We ran GFN1-xTB (tight binding) on cubic aluminum monophosphide (-3% biaxial strain in the (110) plane) and found that its energy difference ΔE with respect to the unstrained lattice is 17.78 meV/atom and its average in-plane stress (σ_xx + σ_yy)/2 (tensile > 0) is -4.521 GPa.

We ran r²SCAN on Ga2AlAs3 (space group P3m1, #156) (+0.8% biaxial strain in the (0001) plane) and found that its energy difference ΔE with respect to the unstrained lattice is 1.590 meV/atom and its average in-plane stress (σ_xx + σ_yy)/2 (tensile > 0) is 1.348 GPa.